orthorhombic PdFe5 in Cmmm, #65 was studied in r²SCAN, where its states at the Fermi level per eV per atom of its element (Fe 3d) equals 0.50 and its states at the Fermi level per eV per atom of its element (Pd 4d) equals 0.26.
tetragonal NiSr2TeO6 in I4/m, #87 was studied in r2SCAN+U, where its field gradient Vzz (Sr) equals -4.26 ×10²¹ V/m², its field gradient's asymmetry (Sr) equals 0.00, its quadrupole coupling size (Sr) equals 31.4 MHz, its highest NQR line (Sr) equals 5.24 MHz, its field gradient Vzz (Ni) equals 1.40 ×10²¹ V/m² and its field gradient's asymmetry (Ni) equals 0.00.